{"formula": "reaction Ru(dmbd)(CO)3* + O* → Ru(CH3C(CH)C(CH2)CH3)(CO)3* + OH* on Ru(0001)", "case": "dmbd: 2,3-dimethylbutadiene", "xc": "optB88-vdW//rev-vdW-DF2", "remark": "the same calculation in rev-vdW-DF2 missed its lab check; a ligand is bound by another atom than usual", "activation energy Ea (reference: reactants adsorbed separately) [eV]": 1.98}